{"formula": "F in place of one Ni atom 3.4 Å below the ferromagnetic Ni(100) surface", "xc": "rev-vdW-DF2", "z(F) − z(top atoms of clean surface) [Å]": -3.20, "distance of F from the ideal lattice position [Å]": 0.46, "nearest-neighbor F–Ni distance [Å]": 2.15, "F Bader charge [e]": -0.70, "Δm_tot of the slab [μB]": -0.1, "maximum host-atom displacement [Å]": 0.08}